Crystal	Case	Method	Remark	Mean effective coordination number of Ba	Mean bond length of Ba [Å]	Mean Bader charge of Ba [e]	Shortest distance from Ba to O vacancy [Å]	Mean change in the bond vectors far from the dopants [Å]
a free-standing (001) film of 6 cation layers cut from polar orthorhombic (Pca21) Hf0.5Zr0.5O2	polar axis c, Hf and Zr in alternate planes, 1×2 cell, with 2 × (OH⁻ added on the positive face and H⁺ added on the negative face), doped with 1 Ba for Hf and 1 O vacancy per 53 Å² cell, dopants in the outermost cation layer at the polarization's positive face	r2SCAN+rVV10	not checked against measurements; includes a lasting rearrangement of the host	7.3	2.781	1.64	1.49	0.01